DFT results

Formula; Space group; System; Theory; Result
HfNbMo2N4; P2/m; -; PBEsol; electron-phonon resistivity at 300 K 28.7 uOhm cm
ordered Mg₀.₂₅Cd₀.₂₅Zn₀.₅Te₀.₂₅Se₀.₇₅; Cm, no. 8; +2.25% shear, axes [010] and [001]; HSE06; calculated band-gap energy 2.15 eV
ZrGeO4; I41/a; +1.5% biaxial strain in the (001) plane, other dimensions held; r2SCAN; calculated band-gap energy 4.39 eV
GaBP₂; P4̄m2, no. 115; -; GLLB-SC; calculated band-gap energy 0.82 eV